Computed values

Within rev-vdW-DF2, Al(iPr-amd)I2 adsorbed on Al/Cu-terminated η2-CuAl(001) (axes b < c < a) (iPr-amd: N,N'-diisopropylacetamidinate) (remark: some starts fell apart, so it may be short-lived) is found to have an Al–N bond length in the adsorbate of 1.92 Å and a maximum Al-I bond length within the adsorbate of 2.76 Å.